First-principles data

According to HSE06, Ge on Si's site next to Mg on Si's site in beta-Si3N4 (P63/m) (charge -1, spin 1/2, about Cs symmetry, nucleus: N with 1 Si at 1.73 Å, 1 Ge at 1.82 Å and 1 Mg at 2.00 Å, with the most spin) (remark: the sign means little, as η is near 1) has a quadrupole coupling eQVzz/h of ¹⁴N of 4.58 MHz and a field-gradient asymmetry η of 0.94.
At the r²SCAN on HSE06 geometries level, the Si–N complex (Si_Al–N_i) in 2H-aluminium nitride (charge -1, spin 1/2, about C1 symmetry, nucleus: N with 1 N at 1.47 Å, 1 Si at 1.71 Å and 3 Al at 2.00 to 2.22 Å, part of the defect, 1.71 Å from the atom with the most spin) (remark: this charge is never the stable one) shows a quadrupole coupling eQVzz/h of ¹⁴N of 5.53 MHz and a net spin on the atom (in its Voronoi cell) of -0.001 electrons.
At the HSE06 level, the Sc–N complex (Sc_Ga–N_i) in wurtzite gallium mononitride (charge +1, spin 1, about Cs symmetry, nucleus: N with 4 Ga at 1.90 to 1.96 Å, 2.82 Å from the atom with the most spin, mean of 2 alike) (remark: the sign means little, as η is near 1) shows a quadrupole coupling eQVzz/h of ¹⁴N of -0.60 MHz and a field-gradient asymmetry η of 0.90.
According to r²SCAN on HSE06 geometries, C on N's site next to O on N's site in h-BN (P63/mmc) (at the measured lattice, charge +1, spin 1/2, about Cs symmetry, nucleus: N with 3 B at 1.43 to 1.46 Å, 2.53 Å from the atom with the most spin) has a quadrupole coupling eQVzz/h of ¹⁴N of -0.44 MHz and a net spin on the atom (in its Voronoi cell) of 0.030 electrons.